First-principles data

Q: What does r2SCAN molecular dynamics give for the recoil ejection of Ti from the surface of clean TiN(100) surface after addition of 8.4 O/nm² (outward normal kick of 19.31 eV, Ti site with 1 Ti-N and 4 Ti-O bonds to the surface, 0.25 Å down from the uppermost atom, 0.71 nm² surface cell at 0 K, one trajectory)?
A: The sphere-integrated magnetic moment on the Ti after 62.88 fs is 2.17 Bohr magnetons, the sphere-integrated magnetic moment on the Ti after 79.63 fs is 2.30 Bohr magnetons, the sphere-integrated magnetic moment on the Ti after 96.47 fs is 2.32 Bohr magnetons and the sphere-integrated magnetic moment on the Ti after 116.12 fs is 2.39 Bohr magnetons.